Computed values

Within PBE, rhombohedral CsPt₂Se₃ (No. 166) (ε_biax = +0.5% in the (0001) plane) is found to have a mh* (harmonic average over directions) of 1.047 m₀.
Within PBE, rhombohedral Na₃H₆TaO₇ (No. 146) (under biaxial strain of +2.4% in the (0001) plane, other dimensions fixed) is found to have a mean nearest-neighbor separation of 1.471 Å, a shortest Na–neighbor distance in the first coordination shell of 2.357 Å and a maximum distance from Na to its first-shell neighbors of 2.613 Å.
Within r²SCAN, La2AuZn (P4/mmm) (+1.6% biaxial strain in the (001) plane) is found to have a computed band gap of 0.00 eV.
Within PBEsol, tetragonal Ba₂TaIrO₆ (No. 123) is found to have an electronic DOS in a window of about ±0.2 eV centered on the Fermi energy of 0.270 states/eV per atom.
Within SevenNet-l3i5 (machine-learned potential), tetragonal Hg₂BeSeTe₂ (No. 119) is found to have a C44 of 20.37 GPa.
AlBNAs (P-6m2) (at 4.5 GPa) was studied in PBE+D3(BJ), where its lattice parameter along the a axis equals 3.233 Å, its unit cell dimension c equals 5.949 Å, its mass density equals 3.908 g/cm^3, its mean nearest-neighbor separation equals 1.866 Å, its shortest As–neighbor distance in the first coordination shell equals 1.866 Å and its maximum distance from As to its first-shell neighbors equals 1.866 Å.
trigonal NbWSn₂Te₈ (No. 156) (P = 6 GPa) was studied in LDA, where its electronic DOS in a window of about ±0.4 eV centered on the Fermi energy equals 0.547 states/eV per atom.
orthorhombic ordered Si₀.₅Ge₀.₅O₂ (No. 65) was studied in PET-MAD-S 1.6+D3(BJ) (machine-learned potential), where its mean atomic volume equals 8.5 Å^3/atom.
1T-NiTe₂ (No. 164) (under biaxial strain of +2% in the (0001) plane, other dimensions fixed) was studied in PBE+D3(BJ), where its lowest Γ-point phonon frequency excluding acoustic modes (imaginary reported as negative) equals 72.37 cm-1.
Within PBEsol, rhombohedral Fe₄Co (No. 166) (ε_biax = -3.6% in the (0001) plane) (remark: doubtful) is found to have a lattice parameter along the a axis of 2.318 Å, a unit cell dimension c of 29.96 Å, a mass density of 10.08 g/cm^3, a mean nearest-neighbor separation of 2.318 Å, a shortest Fe–neighbor distance in the first coordination shell of 2.318 Å and a maximum distance from Fe to its first-shell neighbors of 2.418 Å.
monoclinic GeO₂ (No. 12) (lattice fixed to that of TiO₂) was studied in HSE03, where its computed band gap equals 1.88 eV. In the lab, unstrained GeO2 (rutile, P42/mnm) shows a band gap of 4.68 eV.
cubic AlB₃As₄ (No. 215) (ε_biax = -3% in the (001) plane) was studied in PBEsol, where its electron effective mass equals 0.31 m₀.